Simulation summary

Ti₃NbC₄ (Cmmm, no. 65) was studied in r2SCAN, where its root-mean-square band velocity at EF equals 6.71 10⁵ m/s, its ħω_p,a equals 5.14 eV, its Drude plasma frequency for E ∥ b equals 5.19 eV and its plasma frequency along the c axis equals 5.11 eV.
Within r2SCAN, Zr₃Si₂ (P4/mbm, no. 127) is found to have a root-mean-square band velocity at EF of 3.41 10⁵ m/s.
NiRh2S4 (Fd-3m) was studied in r2SCAN, where its root-mean-square band velocity at EF equals 2.41 10⁵ m/s, its ħω_p,a equals 2.12 eV, its Drude plasma frequency for E ∥ b equals 2.12 eV and its plasma frequency along the c axis equals 2.12 eV.
D024 TiPd₃ (P6₃/mmc, no. 194) was studied in r2SCAN, where its root-mean-square band velocity at EF equals 3.09 10⁵ m/s, its ħω_p,a equals 2.27 eV, its Drude plasma frequency for E ∥ b equals 2.27 eV and its plasma frequency along the c axis equals 2.60 eV.
MnP-type nickel germanide was studied in r2SCAN, where its root-mean-square band velocity at EF equals 7.02 10⁵ m/s, its ħω_p,a equals 5.23 eV, its Drude plasma frequency for E ∥ b equals 5.48 eV and its plasma frequency along the c axis equals 4.77 eV.
Within r2SCAN, HfTa₃C₂ (P3̄m1, no. 164) is found to have a root-mean-square band velocity at EF of 3.66 10⁵ m/s, a ħω_p,a of 2.83 eV, a Drude plasma frequency for E ∥ b of 2.83 eV and a plasma frequency along the c axis of 3.38 eV.
Within r2SCAN, LiSb₄Te₇ (P3̄m1, no. 164) is found to have a root-mean-square band velocity at EF of 3.55 10⁵ m/s, a ħω_p,a of 2.01 eV, a Drude plasma frequency for E ∥ b of 2.01 eV, a plasma frequency along the c axis of 1.38 eV and a r2SCAN mean in-plane plasma frequency ωp,∥ of 2.01 eV.
BaCuP (P6₃/mmc, no. 194) was studied in r2SCAN, where its root-mean-square band velocity at EF equals 4.14 10⁵ m/s, its ħω_p,a equals 1.60 eV, its Drude plasma frequency for E ∥ b equals 1.60 eV and its plasma frequency along the c axis equals 1.00 eV.
Within r2SCAN, Pd₅ZnP (P4/mmm, no. 123) is found to have a root-mean-square band velocity at EF of 6.65 10⁵ m/s, a ħω_p,a of 4.43 eV, a Drude plasma frequency for E ∥ b of 4.43 eV and a plasma frequency along the c axis of 5.21 eV.
Sc₂AsSe (R3̄m, no. 166) was studied in r2SCAN, where its root-mean-square band velocity at EF equals 6.09 10⁵ m/s, its ħω_p,a equals 4.65 eV, its Drude plasma frequency for E ∥ b equals 4.65 eV and its plasma frequency along the c axis equals 4.09 eV.
Ni₂Se (P4/nmm, no. 129) was studied in r2SCAN, where its root-mean-square band velocity at EF equals 3.49 10⁵ m/s, its ħω_p,a equals 4.88 eV, its Drude plasma frequency for E ∥ b equals 4.88 eV and its plasma frequency along the c axis equals 3.64 eV.
Within r2SCAN, Sc₂NiS (Cmcm, no. 63) is found to have a root-mean-square band velocity at EF of 3.05 10⁵ m/s, a ħω_p,a of 3.73 eV, a Drude plasma frequency for E ∥ b of 1.54 eV and a plasma frequency along the c axis of 4.01 eV.
TaMo₃ (Fm3̄m, no. 225) was studied in r2SCAN, where its root-mean-square band velocity at EF equals 7.80 10⁵ m/s, its ħω_p,a equals 7.25 eV, its Drude plasma frequency for E ∥ b equals 7.25 eV and its plasma frequency along the c axis equals 7.25 eV.
Within r2SCAN, ScZr₄N (C2/c, no. 15) is found to have a root-mean-square band velocity at EF of 1.74 10⁵ m/s, a ħω_p,a of 2.10 eV, a Drude plasma frequency for E ∥ b of 1.92 eV and a plasma frequency along the c axis of 2.11 eV.
Au₃Cd (Pm3̄m, no. 221) was studied in r2SCAN, where its root-mean-square band velocity at EF equals 13.17 10⁵ m/s, its ħω_p,a equals 8.56 eV, its Drude plasma frequency for E ∥ b equals 8.56 eV and its plasma frequency along the c axis equals 8.56 eV.
Within r2SCAN, YAg4Zn2 (I4/mmm) is found to have a root-mean-square band velocity at EF of 6.52 10⁵ m/s, a ħω_p,a of 5.45 eV, a Drude plasma frequency for E ∥ b of 5.45 eV and a plasma frequency along the c axis of 5.17 eV.
Within r2SCAN, Ti₄C₃S (P6₃/mmc, no. 194) is found to have a root-mean-square band velocity at EF of 3.19 10⁵ m/s, a ħω_p,a of 2.06 eV, a Drude plasma frequency for E ∥ b of 2.06 eV and a plasma frequency along the c axis of 2.10 eV.
Ba₂Ta₁₅O₃₂ (R3̄, no. 148) was studied in r2SCAN, where its root-mean-square band velocity at EF equals 0.79 10⁵ m/s, its ħω_p,a equals 0.59 eV, its Drude plasma frequency for E ∥ b equals 0.59 eV and its plasma frequency along the c axis equals 0.58 eV.
Within r2SCAN, MoRe3 (Fm-3m) is found to have a root-mean-square band velocity at EF of 8.23 10⁵ m/s, a ħω_p,a of 10.10 eV, a Drude plasma frequency for E ∥ b of 10.10 eV and a plasma frequency along the c axis of 10.10 eV.
Within r2SCAN, Tl₃Ca₄O₉ (C2/m, no. 12) is found to have a root-mean-square band velocity at EF of 1.22 10⁵ m/s, a ħω_p,a of 0.53 eV, a Drude plasma frequency for E ∥ b of 0.57 eV and a plasma frequency along the c axis of 1.24 eV.
Within r2SCAN, Na₂LiAu₄ (R3̄m, no. 166) is found to have a root-mean-square band velocity at EF of 9.69 10⁵ m/s, a ħω_p,a of 4.15 eV, a Drude plasma frequency for E ∥ b of 4.15 eV and a plasma frequency along the c axis of 4.14 eV.
Within r2SCAN, ScTiN₂ (R3̄m, no. 166) is found to have a root-mean-square band velocity at EF of 6.23 10⁵ m/s, a ħω_p,a of 5.74 eV, a Drude plasma frequency for E ∥ b of 5.74 eV and a plasma frequency along the c axis of 5.59 eV.
ZrNb₃C₄ (R3̄m, no. 166) was studied in r2SCAN, where its root-mean-square band velocity at EF equals 6.33 10⁵ m/s, its ħω_p,a equals 5.60 eV, its Drude plasma frequency for E ∥ b equals 5.60 eV and its plasma frequency along the c axis equals 5.27 eV.
Within r2SCAN, HfVMo (Imma) is found to have a root-mean-square band velocity at EF of 3.07 10⁵ m/s, a ħω_p,a of 5.12 eV, a Drude plasma frequency for E ∥ b of 3.39 eV and a plasma frequency along the c axis of 3.51 eV.